PBEsol gives TiIrO4 (Cmmm) (-1% uniaxial strain along [001]) a min. optical phonon freq. at Γ (imag. as negative) of -94.06 cm-1.
PBEsol predicts that ZnGaAlO4 (R3m) (+2.25% shear strain between [11-20] and [1-100]) (remark: doubtful) has a hole conductivity effective mass (directional harmonic mean) of 1.260 m₀.
r²SCAN predicts that Mo4SSe7 (P3m1) has a calculated direct band gap of 1.092 eV.
PBE gives ZrMoN2 (P-6m2) a cell volume per atom of 11.2 Å³ per atom.